Calculated properties

VNbCN in No. 160, same cell size and shape as TiNbCN by PBE -> density of states within about 0.2 eV of the Fermi level 0.446 states/eV per atom, mean Fermi velocity 4.420 10⁵ m/s
CsCl-type LiAg in Pm-3m by PBE -> bulk modulus 42 GPa
hcp Re in P63/mmc, +2.4% biaxial strain in the (0001) plane by PBEsol -> strain normal to the (0001) plane -1.657 %
CdAs2O6 (cadmium metaarsenate) in No. 162 by PBEsol -> lowest optical phonon at the zone centre (negative if imaginary) 133.5 cm⁻¹, mean lattice thermal conductivity at 300 K 10.51 W/(m K), lattice thermal conductivity across the c axis at 300 K 12.95 W/(m K)
half-Heusler LiCdP by PBEsol -> volume 18.4 Å³ per atom
TaNbW2 in No. 123 by vdW-DF-cx -> volume 16.6 Å³ per atom
Cs2TiCl6 in Fm-3m by PBEsol (remark: without LO-TO splitting) -> highest zone-center phonon 326 cm⁻¹
hcp elemental thallium, under 0.5 GPa by r²SCAN+D4 -> density of states within about 0.2 eV of the Fermi level 0.407 states/eV per atom, mean Fermi velocity 11.50 10⁵ m/s